Relaxed structures from a DFT study of the etch step (*NH)2(*O)Si(OH) + HF(g) + H2O(g) → (*NH)(*O)SiF(OH) + *NH2 + H2O(g) (HF breaking the Si-N back bond, with H2O as the proton's relay) on amorphous Si2N2O with 1.7 NH2, 3.4 OH and 3.4 NH per nm²

They can include metastable forms, forms that only their symmetry keeps from distorting, and reference structures, such as a clean host or a free molecule. Many lattices were held, and may come from another functional. Learned potentials proposed many of the starting structures, and made any amorphous part.

A slab (1 F, 27 H, 38 N, 19 O and 35 Si atoms), relaxed in r2SCAN+rVV10 with the first 43 atoms held:
120
Lattice="10.922 0 0 0.0679 10.7905 0 0 0 27.5" pbc="T T F"
H 0.708 9.594 6
H 10.115 7.177 6.79
N 0.896 10.101 6.853
H 7.609 5.787 6.981
H 4.85 7.588 7.139
H 3.106 3.447 7.18
H 0.412 4.178 7.151
H 6.426 8.573 7.28
H 3.903 5.499 7.486
H 7.761 3.693 7.649
O 9.733 1.228 7.785
H 4.053 0.94 7.923
N 7.094 8.241 7.956
Si 10.594 10.637 7.956
N 2.712 3.195 8.079
Si 4.576 6.609 8.206
Si 7.427 6.565 8.23
Si 10.137 7.73 8.165
N 9.49 9.339 8.226
N 7.232 0.273 8.261
Si 1.631 9.395 8.302
H 3.095 9.39 8.338
N 7.762 3.069 8.437
Si 1.142 3.917 8.402
H 6.286 0.528 8.525
Si 8.35 1.501 8.583
N 0.922 7.84 8.628
Si 3.59 1.934 8.909
Si 7.85 9.495 8.861
N 6.018 6.035 9.082
N 8.939 6.819 9.06
N 0.775 10.541 9.269
N 3.588 7.161 9.469
O 0.424 2.97 9.571
N 1.164 5.246 9.554
Si 1.85 6.815 9.665
O 4.874 2.335 9.835
O 2.588 1.441 10.069
Si 8.107 3.356 10.133
N 8.503 1.684 10.305
N 9.365 4.446 10.44
Si 9.002 6.091 10.548
Si 0.161 4.258 10.594
Si 1.455 0.441 10.611
N 7.658 9.659 10.611
Si 6.163 5.465 10.728
N 6.688 3.828 10.954
Si 3.831 7.168 11.189
Si 7.775 0.537 11.257
Si 5.569 2.568 11.283
O 10.335 6.611 11.29
N 2.102 7.255 11.347
O 2.448 10.032 11.273
N 7.522 6.307 11.392
O 4.793 5.882 11.495
N 0.424 1.039 11.885
N 6.269 1.11 11.958
Si 1.797 8.777 12.068
N 0.129 9.106 12.08
O 4.4 8.351 12.158
O 4.594 3.365 12.287
N 0.407 4.02 12.324
Si 7.968 9.209 12.314
N 8.801 10.727 12.541
Si 10.42 7.637 12.558
Si 10.471 10.614 12.698
Si 0.812 2.417 12.873
Si 7.999 6.409 13.037
N 8.819 7.912 12.975
N 2.44 2.227 13.304
Si 5.915 0.178 13.424
N 6.63 9.339 13.399
Si 3.656 3.378 13.574
Si 10.732 5.07 13.723
N 0.361 6.736 13.703
N 2.308 8.669 13.717
Si 3.974 8.984 13.653
N 4.306 10.688 13.731
N 8.968 5.158 13.776
O 3.171 4.827 14.084
O 10.885 2.147 14.267
N 6.852 6.467 14.291
O 10.742 10.472 14.318
Si 3.233 1.128 14.398
O 6.599 0.998 14.685
Si 6.459 8.115 14.689
Si 1.369 7.667 14.78
N 4.359 2.43 14.85
O 6.807 3.708 14.872
Si 7.689 5.085 15.019
N 4.78 8.264 14.988
N 0.62 4.562 15.146
Si 0.327 0.889 15.26
Si 5.998 2.376 15.306
H 4.263 7.479 15.393
N 2.023 0.692 15.503
Si 2.25 5.011 15.455
H 10.802 9.108 15.538
H 0.306 3.719 15.602
N 2.366 6.679 15.777
O 0.501 8.464 15.907
O 7.393 8.491 15.98
H 7.55 9.429 16.132
H 2.286 0.117 16.298
H 4.74 9.634 16.345
H 3.282 3.332 16.422
N 8.062 5.291 16.644
O 10.559 0.938 16.697
O 2.844 4.152 16.702
H 2.186 6.903 16.752
H 9.768 1.474 16.927
H 8.482 6.166 16.929
N 6.216 2.192 17.04
O 4.679 10.365 17.005
H 8.429 4.499 17.162
H 5.81 1.3 17.335
H 7.541 2.281 17.294
F 8.603 2.469 17.433
H 5.786 2.935 17.586
H 4.639 9.913 17.854
